First-principles data

We ran PBEsol + non-self-consistent spin-orbit coupling on rescaled r2SCAN geometries on a freestanding 1.32 nm thick membrane with (101) surface orientation, made of Pt₂Si (diplatinum silicide) [I4/mmm] (12 atomic layers thick, terminated on each side by Pt 0.82 Å above the next Si plane before relaxation, current in the [010] direction at 300 K) (remark: not checked against measurements) and found that its ballistic conductance per width (Fermi level shifted by -0.2 eV) is 6.10 G₀/nm, its ballistic conductance per width (Fermi level shifted by -0.1 eV) is 5.82 G₀/nm, its ballistic conductance per width (Fermi level shifted by +0.1 eV) is 7.49 G₀/nm and its ballistic conductance per width (Fermi level shifted by +0.2 eV) is 7.17 G₀/nm.
We ran r2SCAN on rescaled PBEsol geometries on a freestanding 0.8 nm thick membrane with (111) surface orientation, made of Ni (nickel) [Fm3̄m] (4-monolayer film, J ∥ [101̄], 300 K) (remark: not checked against measurements) and found that its ballistic conductance per width is 16.2 G₀/nm, its ballistic conductance per cross-sectional area is 1.56 ×10¹⁵ S/m², its ratio to the bulk's ballistic conductance per area is 0.918, its ratio to the bulk's conductivity (at the same constant relaxation time) is 0.969 and its share of the ballistic conductance in the majority spin channel is 37 %.
When a freestanding 1.17 nm thick membrane with (110) surface orientation, made of Nb (niobium) [Im3̄m] (thickness: 5 atomic layers, top-side adsorbate: ordered H at 6.4 atoms/nm², temperature: 300 K, transport direction: [001]) is calculated with RPBE on rescaled r2SCAN geometries (remark: not checked against measurements), the ballistic conductance per width (Fermi level shifted by -0.2 eV) is 23.8 G₀/nm, the ballistic conductance per width (Fermi level shifted by -0.1 eV) is 22.4 G₀/nm, the ballistic conductance per width (Fermi level shifted by +0.1 eV) is 21.1 G₀/nm and the ballistic conductance per width (Fermi level shifted by +0.2 eV) is 20.1 G₀/nm.
We ran RPBE on rescaled r2SCAN geometries on a free-standing 1.88 nm thick (110) film of PtAl2 [Fm-3m] (9 atomic layers, 300 K, current along [1-10]) (remark: not checked against measurements) and found that its ballistic conductance per width is 15.6 G₀/nm, its ballistic conductance per cross-sectional area is 0.635 ×10¹⁵ S/m², its ratio to the bulk's ballistic conductance per area is 0.734 and its ratio to the bulk's conductivity (at the same constant relaxation time) is 0.566.